DFT results

compound	symmetry	expt.	method	result
zirconium silicide (Zr3Si2)	P4/mbm	density = 5.86 g/cm³ (D5_a tetragonal)	PBE	theoretical density 5.85 g/cc; energy relative to the most stable decomposition products -30 meV atom⁻¹; crystal binding energy relative to isolated atoms 6.44 eV per atom; DOS at the Fermi level 0.84 per eV per atom
silver palladium fluoride (AgPdF3)	Imma	-	r2SCAN	theoretical density 6.42 g/cc; energy relative to the most stable decomposition products 4 meV atom⁻¹; crystal binding energy relative to isolated atoms 3.24 eV per atom
Mg-Pt-Ag compound Mg2PtAg	Fm-3m	-	PBE	theoretical density 8.55 g/cc; energy relative to the most stable decomposition products -18 meV atom⁻¹; crystal binding energy relative to isolated atoms 3.34 eV per atom; DOS at the Fermi level 0.32 per eV per atom
chromic arsenite (CrAsO3)	Pnma	-	PBE	theoretical density 5.43 g/cc; energy relative to the most stable decomposition products 161 meV atom⁻¹; crystal binding energy relative to isolated atoms 4.72 eV per atom
tantalum platinum boride (Ta4PtB2)	Cmmm	-	PBE	theoretical density 15.88 g/cc; energy relative to the most stable decomposition products 141 meV atom⁻¹; crystal binding energy relative to isolated atoms 7.77 eV per atom; DOS at the Fermi level 0.79 per eV per atom
HgCdP4N8	C2	-	r2SCAN	theoretical density 5.74 g/cc; energy relative to the most stable decomposition products 29 meV atom⁻¹; crystal binding energy relative to isolated atoms 4.13 eV per atom
CeRhIn	P-62m	-	PBE	theoretical density 8.93 g/cc; energy relative to the most stable decomposition products -18 meV atom⁻¹; crystal binding energy relative to isolated atoms 4.83 eV per atom; DOS at the Fermi level 1.61 per eV per atom
cadmium manganese oxide (Cd3Mn2O5)	C2/m	-	r2SCAN+U	theoretical density 7.13 g/cc; energy relative to the most stable decomposition products 24 meV atom⁻¹